Within DFT-r2SCAN, triclinic ZnMgSeS [P1, no. 1] (+1.2% (001) biaxial strain) is found to have a static dielectric constant of 9.2.